Ti2WN3 (P-3m1, No. 164) was studied in GGA-PBEsol, where its formation energy from the elements equals -1.3 eV/atom.

HfTi3Se8 (Cmmm) was studied in MACE-MPA-0 (machine-learned potential), where its atomic volume equals 21 A^3/atom.